DFT-HSE06 run on PtNi7 (P-6m2), +1.5% uniaxial strain along [11-20] (remark: doubtful: the cell isn't fully relaxed) finished: volume = 12.4 Å³/atom
HSE06+D3 run on C18H12F4 (P-1), +2% axial strain along [010] at fixed cross-section finished: calculated band gap = 2.32 eV
PBEsol+SOC run on PuNTe (P4/nmm), (001) biaxial strain, ε = +2% finished: net magnetic moment = 1.03 μB/atom
DFT-r2SCAN run on Sr4PBiS (I4mm) finished: calculated band gap = 0.94 eV
DFT-r2SCAN run on YSc3BN5 (Imm2) finished: median energy of the optical transitions = 3.357 eV
DFT-HSE06 run on BaLa2Ir (R-3m), +1% biaxial strain in the (0001) plane, other dimensions held finished: density of states within about 0.2 eV of the Fermi level = 0.761 states/eV per atom, mean Fermi velocity = 3.529 10⁵ m/s, energy relative to the unstrained cell = 1.801 meV/atom, mean in-plane stress, positive in tension = 0.695 GPa
vdW-DF-C09 run on NbMoTe4 (Amm2), +1.6% axial strain along [100] at fixed cross-section finished: density of states within about 0.2 eV of the Fermi level = 0.593 states/eV per atom
AM05 run on Cd2LuSbO6 (C2/m), constrained to the Ca2LuSbO6 lattice finished: calculated band gap = 1.40 eV